Within GGA-PBEsol, SnGe2Si5 (Pmm2) is found to have a V/N of 22.2 A^3/atom.
Within GGA-PBEsol, La₂ZrN₂Se₂ (I4/mmm, No. 139) is found to have a V/N of 19.7 A^3/atom.
Within GGA-PBEsol, Na₂ScBiSe₂S₂ (P2/m, No. 10) (biaxial ε∥ = +1%, (001) plane) is found to have a V/N of 23.4 A^3/atom.
Within GGA-PBEsol, Cd₆Si₂NF (Fm3̄m, No. 225) is found to have a V/N of 19.0 A^3/atom.
Within SevenNet-l3i5 (machine-learned potential), Ga₃Al₂N₃P₂ (Cm, No. 8) is found to have a V/N of 14.2 A^3/atom.
NbSn₃S₅Se₃ (Cm, No. 8) was studied in SevenNet-0 (machine-learned potential), where its V/N equals 25.2 A^3/atom.
Within GGA-PBEsol, ZrPd₂RuSi₄ (Pm, No. 6) is found to have a V/N of 15.1 A^3/atom.
HfZr2Pd4As4 (Pm) was studied in r²SCAN, where its V/N equals 18.2 A^3/atom.